compound; system; theory; remark; ²⁷Al isotropic hyperfine coupling constant [MHz]; b(²⁷Al) = (A_∥ − A_iso)/2 [MHz]
alpha-aluminium oxide; Ca-vacancy pair (Ca_Al–V_Al), charge -3, spin 1/2, about C1 symmetry, nucleus: Al with 6 O at 1.79 to 1.99 Å, 1.79 Å from the atom with the most spin; r2SCAN on HSE06 geometries; the isotropic part lacks core polarization; -18.8; 1.30
AlN (aluminium nitride); Si-vacancy pair (Si_Al–V_Al), charge 0, spin 1, about C1 symmetry, nucleus: Al with 4 N at 1.87 to 1.89 Å, 3.79 Å from the atom with the most spin, mean of 2 alike; PBEsol on HSE06 geometries; the isotropic part lacks core polarization; -11.2; 0.46